## α-cristobalite SiO<sub>2</sub>(101) surface with 4.9 single silanol groups per nm², C atom (bonded to 3 C and Sc; one of 2 alike) of intact adsorbed Sc(MeCp)3, at a coverage of 0.61/nm²
r²SCAN ΔSCF on r²SCAN+rVV10 geometries results
remark: its lab check passed, but had no case like this; partly dissociated, with a bond stretched by over 18%
C 1s binding energy (referenced to the vacuum level of the adsorbate-free surface, calibrated to one measured line): 289.39 eV

## bare monoclinic HfO2(001), C atom (in C3H7O; bonded to H, O and 2 C) of reacted iPrOH (split into C3H7O (on Hf) and H (on O)), coverage 0.95 per nm²
HSE06 ΔSCF on r²SCAN+rVV10 geometries results
remark: its lab check passed, but had no case like this; the surface is metastable, as it has a lower form; other products may be lower
C 1s binding energy (referenced to the vacuum level of the adsorbate-free surface, calibrated to one measured line): 291.85 eV

## clean m-ZrO<sub>2</sub>(-111), C atom (bonded to 2 O and C, and to O of the surface) of intact adsorbed EtCOOH, at a coverage of 0.75/nm²
HSE06 ΔSCF on r²SCAN+rVV10 geometries results
remark: its lab check passed, but had no case like this; at best metastable, as a reacted form is lower; a bond of the surface opens
C 1s binding energy (referenced to the vacuum level of the adsorbate-free surface, calibrated to one measured line): 294.27 eV

## adsorbate-free (100) surface of Si<sub>0.5</sub>Ge<sub>0.5</sub> with p(2×2)-ordered tilted dimers, C atom (in C5MoO5; bonded to O and Mo; one of 5 alike) of reacted Mo(CO)6 (split into C5MoO5 (on Ge and Si) and CO (on Si)), at a coverage of 0.82/nm²
r²SCAN ΔSCF on r²SCAN+rVV10 geometries results
remark: its lab check passed, but had no case like this; one random arrangement of the alloy; other products may be lower; less sure, as electrons probably drifted into a level that the hole pulls down
C 1s binding energy (referenced to the vacuum level of the adsorbate-free surface, calibrated to one measured line): 291.55 eV